Within r2SCAN, off-center substitutional F on the Ir site in Ir (iridium) (Fm-3m) (supercell with 108 lattice sites) is found to have a Bader charge of F of -0.65 e, a shortest F-Ir distance of 2.28 Å, a displacement of F off the lattice site of 0.66 Å, a coordination number of F of 3, a relaxation volume of -1.3 Å³ and a lowest principal value of the elastic dipole tensor of -6.5 eV.
Within r2SCAN + T-matrix and Boltzmann transport, a La atom occupying a B lattice site in cubic boron nitride (q = +2, n_def = 1 × 10²⁰ cm⁻³, no scattering by free carriers) (remark: this method missed its lab check on dopants that give free carriers; the defect's scattering is probably a little low) is found to have a lattice thermal conductivity at 300 K (with only the defect's force-constant change) of 374 W/(m K).
Within LAK on r2SCAN geometries, a Zn atom (bonded to 5 O; 3.85 Å from the defect) at an O vacancy holding two H (charge 0; as two H on metals; the missing O was bonded to 4 In; nearest metals In at 1.9 Å, In at 2.1 Å, In at 2.4 Å, In at 2.6 Å and In at 3.4 Å) in non-crystalline In-Zn oxide of metal composition In:Zn = 2:1 (remark: such values missed their lab check; a learned potential made the glass; the sign means little, as η is near 1) is found to have a quadrupole coupling C_Q of ⁶⁷Zn of 18.4 MHz.
The mean spectrum of 56 random O atoms in a-In–Ga–Zn–O with cation ratio In:Ga:Zn = 2:1:2 (1 eV-broadened spectrum of the pristine material, energy-calibrated to the exp. ZnO peak) was studied in r2SCAN with a full core hole (remark: not checked against measurements; a learned potential made the glass), where its peak cross-section of the O K-edge absorption (the only peak) equals 0.92 Mb.
rutile GeO2:Nb (P42/mnm) with Nb_Ge on 4.17% of Ge sites, 1.5×10²¹ cm⁻³ (periodically doped with neutral impurities, r2SCAN cell parameters from before doping, excluding SOC) was studied in r2SCAN (remark: not checked against measurements; other states lie between the host-like edges), where its calculated gap between the doped cell's filled and empty bands (at the sampled k-points) equals 0.259 eV.
an extra Rh atom in phosphosilicate glass with one P to eight Si (charge state 0, averaged over the lowest-energy site in each cell) was studied in r2SCAN+rVV10 on r2SCAN geometries (remark: not checked against measurements; the glass is a bond-switching model), where its solution energy (against bulk Rh) equals 3.22 eV and its solution energy (against a free Rh atom) equals -2.57 eV.
Within RPBE//r2SCAN+rVV10, the etch step F(g) → F (on the site's own Si), with none of the surface's bonds parted (the first reaction of F• near the Si-Si back bond of (*Si)3SiCl) on Si(111), with one Cl on each top Si atom (1.15 nm² cell) (remark: r2SCAN+rVV10 missed its lab check on barriers; another bond may react more easily; its electronic state is in doubt; semilocal DFT tends to lower or remove radicals' barriers; the etchant has already bound at the start; the saddle covers only part of the step; the saddle may be that of another motion) is found to have a reverse barrier of 0.28 eV.
Within r2SCAN, W-substituted cubic SrTiO3 (Pm-3m) ([W] = 6.2×10²⁰ cm⁻³, 3.7% of Ti sites) (periodically doped with neutral impurities, r2SCAN cell parameters from before doping, excluding SOC) (remark: not checked against measurements) is found to have a Fermi level above the conduction band edge of 0.196 eV.